Calculated properties

1. a-GaZnO (Ga:Zn = 2:1), O atom (bonded to 2 Ga and 1 Zn at 1.82 to 2.08 Å), no defects, quench #3: LAK on r2SCAN geometries (remark: such values missed their lab check; a learned potential made the glass) oxygen-17 quadrupolar coupling C_Q 4.33 MHz
2. cubic trinickel aluminide [#221], randomly distributed Ni_Al substitutional defects, 12% of Al sites or 2.9 defects per 100 total sites, initial magnetic moments parallel: r2SCAN on PBEsol geometries (remark: any ferromagnetism of this host is weak, and may not be real; this functional tends to overestimate metals' moments) density of states at the Fermi level 0.64 states/(eV atom)
3. rutile TiO2 [P42/mnm], F on O's site next to F on O's site, charge +1, spin 1/2, about C1 symmetry, nucleus: Ti with 6 O at 1.86 to 2.03 Å, 2.87 Å from the atom with the most spin: DD-PBE0 on HSE06 geometries (remark: not checked against measurements; this charge is never the stable one) C_Q(⁴⁷Ti) 24.4 MHz
4. freestanding (101)-oriented tetragonal Hf0.5Zr0.5O2 (P42/nmc) thin film with a thickness of 6 cation layers, indices on the 3.6×3.6×5.2 Å cell, Hf/Zr in alternate planes, no passivation, 1 Sr_Hf and 1 V_O per 45 Å² supercell, dopants directly beneath the surface cation layer: r2SCAN+rVV10 (remark: not checked against measurements; the doped film is only metastable) mean change on doping in the bond vectors of cation layer 1, counted from the face near the dopants 0.53 Å, mean change on doping in the bond vectors of cation layer 2, counted from the face near the dopants 0.41 Å, mean change on doping in the bond vectors of cation layer 3, counted from the face near the dopants 0.16 Å, mean change on doping in the bond vectors of cation layer 4, counted from the face near the dopants 0.05 Å, mean change on doping in the bond vectors of cation layer 5, counted from the face near the dopants 0.02 Å, mean change on doping in the bond vectors of cation layer 6, counted from the face near the dopants 0.03 Å
5. amorphous InGaZnO_x (In/Ga/Zn molar ratio 1/1/4), Zn atom (bonded to 4 O; 3.47 Å from the defect) (the higher in coupling of 2 such) at an O vacancy (charge 0; the missing O was bonded to 2 Ga and 2 Zn; nearest metals Ga at 1.5 Å, Ga at 1.6 Å, Zn at 2.5 Å, Zn at 2.8 Å and Zn at 3.3 Å): HSE06 on r2SCAN geometries (remark: such values missed their lab check; a learned potential made the glass; includes a lasting rearrangement of the glass) ⁶⁷Zn quadrupole coupling constant (C_Q) 12.4 MHz
6. amorphous InGaZnO4 with 6.9 OH per nm², band of the O-H stretch of OH bonded to two Zn (one mode per cell) at the reacting site before the step O-H* + TiCl4 → O-TiCl3* + HCl, 1.2 nm² cell: rev-vdW-DF2 (remark: such values missed their lab check in r2SCAN+rVV10; one small patch, and a learned potential made the glass) ω_harm 3506 cm^-1
7. wurtzite GaN [P63mc], Ca on Ga's site next to Ca on Ga's site, charge -1, spin 1/2, about Cs symmetry, nucleus: N with 2 Ga at 1.91 Å and 2 Ca at 2.24 to 2.29 Å, with the most spin: DD-PBE0 on HSE06 geometries isotropic hyperfine parameter A_iso of ¹⁴N 20.3 MHz, nitrogen-14 anisotropic hyperfine parameter (A∥ − a)/2 36.4 MHz, C_Q(¹⁴N) 5.06 MHz, Voronoi atomic spin population ρ 0.793 electrons
8. cubic indium oxide, Zn_{In}–Al_{In} center, charge 0, spin 1/2, on the In site with 6 O at a mean 2.18 Å and the In site with 6 O at a mean 2.19 Å, about C1 symmetry, nucleus: In with 6 O at 2.12 to 2.24 Å, 2.24 Å from the atom with the most spin: r2SCAN on HSE06 geometries (remark: a lower, rearranged state exists) indium-115 quadrupole coupling constant eQV_zz/h -148 MHz, Voronoi atomic spin population ρ -0.007 electrons